First-principles data

When a Zn atom (bonded to 4 O; 3.97 Å from the defect) at interstitial H (charge -1; as H on metal; nearest metals In at 1.8 Å, In at 2.3 Å, Ga at 2.4 Å, Ga at 2.7 Å and Ga at 3.1 Å) in amorphous phase of In-Ga-Zn-O with 1:3:2 cation stoichiometry is calculated with HSE06 on r²SCAN geometries (remark: such values missed their lab check; a learned potential made the glass; usually not the lowest form at this charge; includes a lasting rearrangement of the glass), the ⁶⁷Zn quadrupole coupling constant (C_Q) is 22.4 MHz.
We ran LAK on r²SCAN geometries on a Zn atom (bonded to 3 O; to 4 O without the defect; 2.48 Å from the defect) at an O vacancy (charge 0; the missing O was bonded to 3 In and 1 Zn; nearest metals In at 2.0 Å, In at 2.1 Å, Zn at 2.5 Å, In at 2.7 Å and Zn at 2.9 Å) in amorphous phase of In-Ga-Zn-O with 3:1:1 cation stoichiometry (remark: such values missed their lab check; a learned potential made the glass; it may ionize in a larger cell) and found that its ⁶⁷Zn quadrupole coupling constant (C_Q) is 43.3 MHz.
We ran LAK on r²SCAN geometries on a Zn atom (bonded to 4 O; 3.39 Å from the defect) at an O vacancy (charge +2; the missing O was bonded to 1 Ga and 3 Zn; nearest metals Zn at 2.1 Å, Zn at 2.3 Å, Ga at 2.9 Å, Zn at 2.9 Å and Zn at 3.4 Å) in amorphous In-Ga-Zn oxide (In:Ga:Zn = 1:1:2) (remark: such values missed their lab check; a learned potential made the glass) and found that its ⁶⁷Zn quadrupole coupling constant (C_Q) is -10.8 MHz.
When a Zn atom (bonded to 4 O; 3.55 Å from the defect) (the lower in coupling of 2 such) at interstitial H (charge -1; as H on metal; nearest metals Zn at 1.6 Å, In at 1.9 Å, Zn at 2.7 Å, Zn at 3.0 Å and Zn at 3.1 Å) in a-InZnO (In:Zn = 1:3) is calculated with LAK on r²SCAN geometries (remark: such values missed their lab check; a learned potential made the glass; usually not the lowest form at this charge), the ⁶⁷Zn quadrupole coupling constant (C_Q) is -16.4 MHz.
We ran HSE06 on r²SCAN geometries on a Zn atom (bonded to 4 O; 3.43 Å from the defect) at an O vacancy holding one H (charge -1; as H on metal; the missing O was bonded to 1 Ga and 3 Zn; nearest metals Zn at 1.3 Å, Ga at 1.7 Å, Zn at 2.0 Å, Zn at 2.1 Å and Zn at 3.2 Å) in a-GaZnO (Ga:Zn = 1:2) (remark: such values missed their lab check; a learned potential made the glass; it may ionize in a larger cell; metals trap two of the electrons, and in HSE06 such forms are almost never as stable as charge +1) and found that its ⁶⁷Zn quadrupole coupling constant (C_Q) is 19.1 MHz.
When a Zn atom (bonded to 4 O at 1.95 to 2.02 Å) in amorphous phase of In-Ga-Zn-O with 2:1:3 cation stoichiometry (quenched sample no. 5, free of defects) is calculated with r²SCAN (remark: such values missed their lab check; a learned potential made the glass), the ⁶⁷Zn quadrupole coupling constant (C_Q) is 19.5 MHz and the quadrupolar asymmetry is 0.67.
When a Zn atom (bonded to 4 O; 3.97 Å from the defect) at an O vacancy (charge 0; the missing O was bonded to 4 Zn; nearest metals Zn at 1.6 Å, Zn at 1.8 Å, Zn at 1.8 Å, Zn at 2.2 Å and Zn at 2.7 Å) in amorphous In-Zn oxide (In:Zn = 1:5) is calculated with LAK on r²SCAN geometries (remark: such values missed their lab check; a learned potential made the glass; it may ionize in a larger cell), the ⁶⁷Zn quadrupole coupling constant (C_Q) is -20.0 MHz.
When a Zn atom (bonded to 4 O at 1.90 to 2.00 Å) in amorphous phase of In-Ga-Zn-O with 1:1:4 cation stoichiometry (quenched sample no. 5, free of defects) is calculated with HSE06 on r²SCAN geometries (remark: such values missed their lab check; a learned potential made the glass; the sign means little, as η is near 1), the ⁶⁷Zn quadrupole coupling constant (C_Q) is -18.1 MHz.
When a Zn atom (bonded to 5 O; 3.85 Å from the defect) at interstitial H (charge -1; as H on metal; nearest metals Zn at 1.6 Å, In at 1.9 Å, In at 2.8 Å, Ga at 3.1 Å and In at 3.4 Å) in amorphous phase of In-Ga-Zn-O with 3:2:1 cation stoichiometry is calculated with HSE06 on r²SCAN geometries (remark: such values missed their lab check; a learned potential made the glass; usually not the lowest form at this charge; includes a lasting rearrangement of the glass), the ⁶⁷Zn quadrupole coupling constant (C_Q) is -12.1 MHz.
We ran r²SCAN on a Zn atom (bonded to 4 O; 3.67 Å from the defect) at interstitial H (charge +1; as a hydroxyl; nearest metals Zn at 2.3 Å, In at 2.6 Å, In at 2.7 Å, In at 2.7 Å and In at 2.8 Å) in amorphous In-Zn oxide (In:Zn = 2:1) (remark: such values missed their lab check; a learned potential made the glass; the structure isn't a minimum in HSE06) and found that its ⁶⁷Zn quadrupole coupling constant (C_Q) is -23.9 MHz and its quadrupolar asymmetry is 0.62.
We ran HSE06 on r²SCAN geometries on a Zn atom (bonded to 4 O at 1.95 to 2.10 Å) in a-GaZnO (Ga:Zn = 1:1) (quenched sample no. 7, free of defects) (remark: such values missed their lab check; a learned potential made the glass) and found that its ⁶⁷Zn quadrupole coupling constant (C_Q) is -22.9 MHz.
We ran r²SCAN on a Zn atom (bonded to 4 O; 3.54 Å from the defect) at an O vacancy holding one H (charge +1; as H on metal; the missing O was bonded to 1 In and 3 Zn; nearest metals Zn at 2.0 Å, In at 2.2 Å, Zn at 2.3 Å, In at 3.0 Å and Zn at 3.1 Å) in a-InZnO (In:Zn = 1:1) (remark: such values missed their lab check; a learned potential made the glass; includes a lasting rearrangement of the glass) and found that its ⁶⁷Zn quadrupole coupling constant (C_Q) is -30.6 MHz and its quadrupolar asymmetry is 0.44.
We ran LAK on r²SCAN geometries on a Zn atom (bonded to 5 O; to 4 O without the defect; 2.47 Å from the defect) at interstitial H (charge -1; as a hydroxyl; nearest metals Zn at 2.5 Å, Zn at 2.5 Å, In at 2.7 Å, In at 2.9 Å and Zn at 3.0 Å) in a-InZnO (In:Zn = 1:2) (remark: such values missed their lab check; a learned potential made the glass; it may ionize in a larger cell; metals trap two of the electrons, and in HSE06 such forms are almost never as stable as charge +1; includes a lasting rearrangement of the glass; the sign means little, as η is near 1) and found that its ⁶⁷Zn quadrupole coupling constant (C_Q) is 9.6 MHz.
When a Zn atom (bonded to 4 O; 3.83 Å from the defect) at an O vacancy holding one H (charge +1; as H on metal; the missing O was bonded to 1 In and 2 Ga; nearest metals Ga at 1.8 Å, In at 1.9 Å, Ga at 2.8 Å, Ga at 3.3 Å and Ga at 3.4 Å) in amorphous In-Ga-Zn oxide (In:Ga:Zn = 2:3:1) is calculated with r²SCAN (remark: such values missed their lab check; a learned potential made the glass), the ⁶⁷Zn quadrupole coupling constant (C_Q) is 21.4 MHz and the quadrupolar asymmetry is 0.51.
When a Zn atom (bonded to 4 O at 1.90 to 2.00 Å) in amorphous phase of In-Ga-Zn-O with 1:4:1 cation stoichiometry (quenched sample no. 6, free of defects) is calculated with r²SCAN (remark: such values missed their lab check; a learned potential made the glass), the ⁶⁷Zn quadrupole coupling constant (C_Q) is -13.4 MHz and the quadrupolar asymmetry is 0.73.
We ran LAK on r²SCAN geometries on a Zn atom (bonded to 4 O; 3.31 Å from the defect) at an O vacancy (charge +2; the missing O was bonded to 1 In, 2 Ga and 1 Zn; nearest metals Ga at 2.1 Å, Ga at 2.3 Å, In at 2.7 Å, Ga at 3.0 Å and Zn at 3.0 Å) in amorphous phase of In-Ga-Zn-O with 2:1:1 cation stoichiometry (remark: such values missed their lab check; a learned potential made the glass; includes a lasting rearrangement of the glass; the sign means little, as η is near 1) and found that its ⁶⁷Zn quadrupole coupling constant (C_Q) is -16.0 MHz.